DFT results

Task: estimate the PET-OMat-S (machine-learned potential) result for MgNbCu4 [F-43m].
Answer: enthalpy of formation 0.07 eV per atom